Computed values

| Compound | Symmetry | System | Functional | Remark | Result |
|---|---|---|---|---|---|
| monoclinic ZrO2 | - | O vacancy next to a Ge dopant on a Zr site, charge -1, spin 1/2, on the O site with 3 Zr at a mean 2.09 Å, about C1 symmetry, nucleus: O with 3 Zr at 2.07 to 2.13 Å, 2.69 Å from the atom with the most spin | DD-PBE0 on HSE06 geometries | - | ¹⁷O hyperfine coupling (A_xx + A_yy + A_zz)/3 -26.1 MHz; A_dip(¹⁷O) (A∥ = A_iso + 2A_dip) -3.39 MHz; ¹⁷O quadrupole coupling constant 0.87 MHz; ∫(ρ↑ − ρ↓) dV over the atom's Voronoi cell 0.031 electrons |
| hydrogenated amorphous silicon carbonitride (SiCN:H) with 21% H (modelled as Si46N32C26H28) | - | one CH4 molecule, at one cell's bottleneck, in a ring of 9 Si, 4 C and 5 N atoms, centred 1.18 Å from the nearest atom of the undisturbed glass, closest contact H to H 1.65 Å | transition-state theory on r²SCAN+rVV10 | not checked against measurements; the glass is a bond-switching model; for the intact gas, which may also react with the glass; uncertain by an order of magnitude or more; a real film may be far more permeable | log10 of that cell's dilute-gas permeability in mol/(m s Pa) at 25 °C -67.1; log10 of that cell's dilute-gas permeability in mol/(m s Pa) at 200 °C -48.1; log10 of that cell's dilute-gas permeability in mol/(m s Pa) at 400 °C -38.5 |
| rhombohedral LaAlO3 | R-3c | Sr on La's site, in its lowest form at each charge | DD-r²SCAN | rough, as the host's stress is far from linear; the supercell may bias an open shell's anisotropy; not checked against measurements | lowest principal elastic dipole moment at charge +1 and E_F = E_v (positive sign: defect expands the lattice) -1.5 eV; intermediate principal component of the defect elastic dipole in charge state +1, Fermi energy at the valence-band maximum, positive for a defect that expands the host 2.8 eV; P_1 in the +1 charge state for E_F = E_v (elastic dipole principal values ordered P_1 ≥ P_2 ≥ P_3, positive for dilatation of the crystal) 5.3 eV |
| individual Si atom on a defect-free, free-standing trigonal prismatic (1H) WS2 monolayer | - | - | RPBE-D3(0) on r²SCAN+rVV10 geometries | r2SCAN+rVV10 missed the one such barrier measured; bonds of the sheet break open; the atom probably desorbs more easily than it passes; assumes that the spin changes freely; partly strain, at r2SCAN+rVV10's lattice constant | barrier to cross the sheet from the site where it first adsorbs 3.52 eV |
| the transition state of the gas-phase oxidative addition Cu(hfac) + CH3OH → CuH(CH3O)(hfac) | - | singlet path; hfac: hexafluoroacetylacetonate | ωB97X-D3(BJ) | - | interatomic distance R(O-H) of the cleaving bond 1.95 Å; MBO(O–H) for the breaking bond 0.12; length of the forming Cu–O bond 1.76 Å; Cu–O Mayer bond order (forming bond) 0.95; length of the forming Cu–H bond 1.41 Å; Cu–H Mayer bond order (forming bond) 0.77 |
| Ta5N6 | P63/mcm | Ru_i diffusion | HSE06 on r²SCAN geometries | not checked against measurements; a lower path may be missing; may be a little too low, as the path may rely on the cell's periodic images; a hybrid on so coarse a k-mesh is unreliable in a metal | migration barrier within the (001) plane 3.28 eV |
| IrSi | Pnma | Zr on Si's site, rich limits set by the pure elements or spontaneous vacancies, ignoring other compounds | r2SCAN meta-GGA | not checked against measurements | Zr impurity formation energy in the Ir-rich limit, referenced to bulk Zr -0.65 eV; Zr impurity formation energy in the Si-rich limit, referenced to bulk Zr 0.81 eV |
| Ru | P63/mmc | randomly placed Ga atoms on Ru sites, c = 3.1/100 per lattice site, no phonons, direction-averaged | PBEsol + Kubo-Greenwood | - | residual resistivity ρ_0 20.7 μΩ·cm; specific residual resistivity of the defects ρ_0/c 6.6 μΩ cm per % of sites |
| amorphous 2:1:3 indium-gallium-zinc oxide | - | nearest metal to an H on metal at interstitial H (charge -1) | HSE06 ΔSCF on r²SCAN geometries | not checked against measurements; a learned potential made the glass; without the cell's charged background, about 0.2 eV higher per unit of positive charge; some sites aren't minima in HSE06; some sites include a lasting rearrangement of the glass; most sites probably have a lower form | Zn 2p core-level shift (CLS) averaged over 17 Zn sites and referenced to the mean Zn binding energy in the defect-free film 0.10 eV; lowest Zn 2p binding energy shift among 17 Zn sites with respect to the Zn average in the defect-free film -0.57 eV; Zn 2p BE shift vs. the defect-free film's Zn mean (highest of 17 sites occupied by Zn) 0.66 eV |
| AlN | - | N vacancy next to a Ca dopant on an Al site, charge -1, spin 1/2, about C1 symmetry, nucleus: Al with 4 N at 1.89 to 1.91 Å, 3.02 Å from the atom with the most spin | PBEsol on HSE06 geometries | - | ²⁷Al C_Q 1.76 MHz; ∫(ρ↑ − ρ↓) dV over the atom's Voronoi cell 0.008 electrons |
| H-covered 2×2 GaN(0001) with adsorbed N adatoms | - | reaction AlCl3(g) + H* → AlCl2* + HCl(g) (exchange with a surface group; the molecule's Cl atom bonds to the surface group's H atom, and the rest of the molecule stays on the surface) at a surface N adatom, 1.05 nm² supercell | r²SCAN+rVV10 | not checked against measurements | adsorption energy of the reactant before it reacts (negative values mean binding) -3.50 eV; E_rxn (separated products vs. separated reactants) 0.30 eV |
| vapor-phase conversion of SiF3CH2CH3 and Zn(C2H5)2 into SiF2(CH2CH3)2 and Zn(C2H5)F by exchange of ligands | - | - | ωB97M-V//ωB97X-D3(BJ) | not checked against measurements | enthalpy change of the reaction at 298 K 31.7 kJ mol⁻¹; Gibbs free energy of reaction at 100 °C and 1 bar 34.6 kJ mol⁻¹; Gibbs free energy of reaction at 200 °C and 1 bar 35.1 kJ mol⁻¹; Gibbs free energy of reaction at 300 °C and 1 bar 35.6 kJ mol⁻¹; Gibbs free energy of reaction at 400 °C and 1 bar 36.1 kJ mol⁻¹ |